First-principles data

HSE06 ΔSCF on r2SCAN+rVV10 geometries run on low-cristobalite SiO2 (101) facet terminated by single silanols at 4.9/nm², N atom (in C8H24N4Ta; bonded to 2 C and Ta; accepting an H bond from O; one of 4 alike) of the adsorbed product of the step O-H* + Ta(NMe2)5 → O-Ta(NMe2)4* + HNMe2, coverage 0.61 × 10¹⁴ cm⁻² (remark: not checked against measurements; the product may have lower forms) finished: core-level N 1s binding-energy shift (relative to N bonded to 2 C and Ta in gaseous Ta(NMe2)5, the mean over its unlike such atoms) = 0.69 eV